Crystal & Case & Theory & Remark & Result \\
\hline
the aqueous oxidation of the Si-As bond of SiH2(OH)-AsH2 (a cluster model of arsenic-doped silicon) by ClO⁻ & 3 further explicit waters, etchant at 1 mol/L, one-step oxidation & ωB97M-V/SMD//B3LYP-D4 & this method missed its lab check; only the oxidant's O transfer was searched, and its Cl transfer may be much faster & gas-phase electronic term ΔE‡_gas of the Gibbs energy of activation at 25 °C -90.7 kJ/mol; contribution of implicit solvation to the free energy of activation at 25 °C 56.7 kJ/mol; ZPE contribution to ΔG‡ at 25 °C 12.9 kJ/mol; thermal contribution to the activation enthalpy (excluding zero-point energy) at 25 °C -3.3 kJ/mol; −TΔS contribution to ΔG‡ at 25 °C 59.9 kJ/mol \\
the aqueous cleavage of the Si-N bond of Si(NH2)2-NH in the ring Si(NH2)2NH(SiH2NH)3 (a cluster model of silicon nitride) by HF with H3O⁺ & 3 further explicit waters, etchant at 1 mol/L, its parts already together, associative path & ωB97M-V/SMD//B3LYP-D4 & this method missed its lab check; another path, with a much lower barrier, may be taken instead; ωB97M-V's Si-N barriers are far below those from measured etch rates & gas-phase electronic term ΔE‡_gas of the Gibbs energy of activation at 25 °C 21.6 kJ/mol; contribution of implicit solvation to the free energy of activation at 25 °C 27.5 kJ/mol; ZPE contribution to ΔG‡ at 25 °C -4.6 kJ/mol; thermal contribution to the activation enthalpy (excluding zero-point energy) at 25 °C -0.2 kJ/mol; −TΔS contribution to ΔG‡ at 25 °C -1.2 kJ/mol \\
H$_3$PO$_4$-promoted Si–N hydrolysis of SiH(NH$_2$)$_2$-NHSiH$_3$ (H-rich nitride/polysilazane cluster model) in water & associative pathway, 3 additional explicit waters, etchant concentration 1 mol/L & ωB97M-V/SMD//B3LYP-D4 & this method missed its lab check; probably overstates the barrier, as another protonated group would leave first; another of the molecules may react from a side branch more easily; ωB97M-V's Si-N barriers are far below those from measured etch rates & gas-phase electronic term ΔE‡_gas of the Gibbs energy of activation at 25 °C 205.0 kJ/mol; ZPE contribution to ΔG‡ at 25 °C 6.9 kJ/mol; thermal contribution to the activation enthalpy (excluding zero-point energy) at 25 °C -6.3 kJ/mol; −TΔS contribution to ΔG‡ at 25 °C 12.8 kJ/mol \\
HCl-induced Hf–N bond rupture in the oxidized hafnium nitride surface model HfF$_3$-NHHf(OH)$_3$ under aqueous conditions & 3 additional explicit water molecules, 1 M preassociated etchant, incoming ligand binds to the metal first & ωB97M-V/SMD//B3LYP-D4 & this method missed its lab check; the metal has fewer neighbors than in many solids, so may react far more easily than its film; the metal may hold too few waters; ωB97M-V's barriers on metals are below measured ones; forms with a further bridge, which can be much lower, were left out & gas-phase electronic term ΔE‡_gas of the Gibbs energy of activation at 25 °C 66.1 kJ/mol; contribution of implicit solvation to the free energy of activation at 25 °C 7.7 kJ/mol; ZPE contribution to ΔG‡ at 25 °C -6.3 kJ/mol; thermal contribution to the activation enthalpy (excluding zero-point energy) at 25 °C 0.5 kJ/mol; −TΔS contribution to ΔG‡ at 25 °C -1.5 kJ/mol \\
Si–O bond cleavage in Si(OH)F$_2$-OSiH$_3$ (a cluster model of SiO$_2$) by F⁻ in aqueous solution & associative pathway, 4 additional explicit waters, etchant concentration 1 mol/L & ωB97M-V/SMD//B3LYP-D4 & this method missed its lab check & gas-phase electronic term ΔE‡_gas of the Gibbs energy of activation at 25 °C 115.4 kJ/mol; contribution of implicit solvation to the free energy of activation at 25 °C -50.9 kJ/mol; ZPE contribution to ΔG‡ at 25 °C -10.5 kJ/mol; thermal contribution to the activation enthalpy (excluding zero-point energy) at 25 °C -7.4 kJ/mol; −TΔS contribution to ΔG‡ at 25 °C 16.7 kJ/mol \\
the aqueous cleavage of the Zn-S bond of Zn(OH)(H2O)2-SH (a cluster model of ZnS) by H3PO4 & 3 further explicit waters, etchant at 1 mol/L, a path on which the metal first binds the new group & ωB97M-V/SMD//B3LYP-D4 & this method missed its lab check; the metal has fewer neighbors than in many solids, so may react far more easily than its film; the metal may hold too few waters; ωB97M-V's barriers on metals are below measured ones & gas-phase electronic term ΔE‡_gas of the Gibbs energy of activation at 25 °C 37.4 kJ/mol; contribution of implicit solvation to the free energy of activation at 25 °C 22.1 kJ/mol; ZPE contribution to ΔG‡ at 25 °C -5.4 kJ/mol; thermal contribution to the activation enthalpy (excluding zero-point energy) at 25 °C -0.9 kJ/mol; −TΔS contribution to ΔG‡ at 25 °C 2.3 kJ/mol \\
hydrolytic scission of the Si–C bond of Si(OSiH$_3$)$_2$(OH)–CH$_3$, a molecular model of low-k organosilicate glass, promoted by ethylenediamine (EDA) in water & associative pathway, 3 additional explicit waters, etchant concentration 1 mol/L & ωB97M-V/SMD//B3LYP-D4 & this method missed its lab check & gas-phase electronic term ΔE‡_gas of the Gibbs energy of activation at 25 °C 78.1 kJ/mol; contribution of implicit solvation to the free energy of activation at 25 °C 9.1 kJ/mol; ZPE contribution to ΔG‡ at 25 °C 6.3 kJ/mol; thermal contribution to the activation enthalpy (excluding zero-point energy) at 25 °C -2.8 kJ/mol; −TΔS contribution to ΔG‡ at 25 °C 62.3 kJ/mol \\
Si(OH)F$_2$-CH$_2$SiH$_3$ Si-C bond oxidation by peracetic acid (PAA) in water, cluster model of SiC or SiCO & extra explicit H2O: 3, etchant: 1 mol/L, reaction type: multistep oxidation & ωB97M-V/SMD//B3LYP-D4 & this method missed its lab check; probably too high, as this functional overestimates saddles with a long O-O bond & gas-phase electronic term ΔE‡_gas of the Gibbs energy of activation at 25 °C 100.6 kJ/mol; contribution of implicit solvation to the free energy of activation at 25 °C -41.9 kJ/mol; ZPE contribution to ΔG‡ at 25 °C 7.1 kJ/mol; thermal contribution to the activation enthalpy (excluding zero-point energy) at 25 °C -1.5 kJ/mol; −TΔS contribution to ΔG‡ at 25 °C 59.3 kJ/mol \\
aqueous Si(CH$_3$)$_3$-NHSiH$_3$ + H$_3$PO$_4$ + H$_3$O⁺ reaction (Si–N cleavage, SiCN cluster model) & with 3 extra waters treated explicitly, 1 mol L⁻¹ preassembled etchant, direct pathway involving no adduct & ωB97M-V/SMD//B3LYP-D4 & this method missed its lab check; ωB97M-V's Si-N barriers are far below those from measured etch rates & gas-phase electronic term ΔE‡_gas of the Gibbs energy of activation at 25 °C 14.2 kJ/mol; contribution of implicit solvation to the free energy of activation at 25 °C 14.2 kJ/mol; ZPE contribution to ΔG‡ at 25 °C -4.4 kJ/mol; thermal contribution to the activation enthalpy (excluding zero-point energy) at 25 °C -1.4 kJ/mol; −TΔS contribution to ΔG‡ at 25 °C 3.2 kJ/mol \\
Sc–N bond scission in Sc(OH)$_2$(H$_2$O)-NHSc(OH)$_2$(H$_2$O), a molecular model of ScN, via acidic hydrolysis with H$_3$O⁺ in water & hydrolysis in 1 M etchant with 3 extra explicit solvent waters & ωB97M-V/SMD//B3LYP-D4 & this method missed its lab check; the metal has fewer neighbors than in many solids, so may react far more easily than its film; the metal may hold too few waters; ωB97M-V's barriers on metals are below measured ones; forms with a further bridge, which can be much lower, were left out & gas-phase electronic term ΔE‡_gas of the Gibbs energy of activation at 25 °C 33.5 kJ/mol; contribution of implicit solvation to the free energy of activation at 25 °C 19.6 kJ/mol; ZPE contribution to ΔG‡ at 25 °C -1.1 kJ/mol; thermal contribution to the activation enthalpy (excluding zero-point energy) at 25 °C -3.4 kJ/mol; −TΔS contribution to ΔG‡ at 25 °C 6.8 kJ/mol \\
aqueous oxidation of the Si-H bond of Si(OH)-H on an edge of a ten-atom cage cut from silicon and capped with H, as on a (100) face (a cluster model of silicon) by peracetic acid with HF & +3 explicit H2O, [preassociated etchant] = 1 M, stepwise oxidation & ωB97M-V/SMD//B3LYP-D4 & this method missed its lab check & gas-phase electronic term ΔE‡_gas of the Gibbs energy of activation at 25 °C 49.4 kJ/mol; contribution of implicit solvation to the free energy of activation at 25 °C -11.9 kJ/mol; ZPE contribution to ΔG‡ at 25 °C 2.1 kJ/mol; thermal contribution to the activation enthalpy (excluding zero-point energy) at 25 °C -1.1 kJ/mol; −TΔS contribution to ΔG‡ at 25 °C 61.7 kJ/mol \\
HCl-induced Ta–N bond rupture in the oxidized tantalum nitride surface model TaO(OH)$_2$-NHTaO(OH)$_2$ under aqueous conditions & 3 additional explicit water molecules, 1 M preassociated etchant, incoming ligand binds to the metal first & ωB97M-V/SMD//B3LYP-D4 & this method missed its lab check; the metal has fewer neighbors than in many solids, so may react far more easily than its film; the metal may hold too few waters; ωB97M-V's barriers on metals are below measured ones; forms with a further bridge, which can be much lower, were left out & gas-phase electronic term ΔE‡_gas of the Gibbs energy of activation at 25 °C 66.2 kJ/mol; contribution of implicit solvation to the free energy of activation at 25 °C -9.8 kJ/mol; ZPE contribution to ΔG‡ at 25 °C -6.7 kJ/mol; thermal contribution to the activation enthalpy (excluding zero-point energy) at 25 °C 1.0 kJ/mol; −TΔS contribution to ΔG‡ at 25 °C -4.2 kJ/mol \\
the aqueous cleavage of the Si-Ge bond of SiH3-GeH3 (a cluster model of SiGe) by water (helped by NH3) & 3 further explicit waters, etchant at 1 mol/L, direct path with no adduct & ωB97M-V/SMD//B3LYP-D4 & this method missed its lab check; ωB97M-V's barriers for Ge and SiGe are far above those from measured etch rates & gas-phase electronic term ΔE‡_gas of the Gibbs energy of activation at 25 °C 38.1 kJ/mol; contribution of implicit solvation to the free energy of activation at 25 °C -1.0 kJ/mol; ZPE contribution to ΔG‡ at 25 °C -7.2 kJ/mol; thermal contribution to the activation enthalpy (excluding zero-point energy) at 25 °C 4.2 kJ/mol; −TΔS contribution to ΔG‡ at 25 °C 37.5 kJ/mol \\
hydrolysis of the Si–Ge bond in the SiGe cluster model SiH$_2$(GeH$_3$)-GeH$_3$ by H2O in aqueous solution & +2 explicit H2O, pure H2O, direct, no adduct & ωB97M-V/SMD//B3LYP-D4 & this method missed its lab check; rough, as its top isn't a saddle; ωB97M-V's barriers for Ge and SiGe are far above those from measured etch rates & gas-phase electronic term ΔE‡_gas of the Gibbs energy of activation at 25 °C 249.7 kJ/mol; contribution of implicit solvation to the free energy of activation at 25 °C -165.6 kJ/mol; ZPE contribution to ΔG‡ at 25 °C 1.7 kJ/mol; thermal contribution to the activation enthalpy (excluding zero-point energy) at 25 °C -1.7 kJ/mol; −TΔS contribution to ΔG‡ at 25 °C 42.6 kJ/mol \\
the aqueous cleavage of the Si-O bond of SiH2(OSiH3)-OSiH3 (a cluster model of hydrogen silsesquioxane) by F⁻ & 3 further explicit waters, etchant at 1 mol/L, associative path & ωB97M-V/SMD//B3LYP-D4 & this method missed its lab check; rough, as its top isn't a saddle & gas-phase electronic term ΔE‡_gas of the Gibbs energy of activation at 25 °C -54.9 kJ/mol; contribution of implicit solvation to the free energy of activation at 25 °C 55.3 kJ/mol; ZPE contribution to ΔG‡ at 25 °C 8.0 kJ/mol; thermal contribution to the activation enthalpy (excluding zero-point energy) at 25 °C -3.6 kJ/mol; −TΔS contribution to ΔG‡ at 25 °C 63.3 kJ/mol \\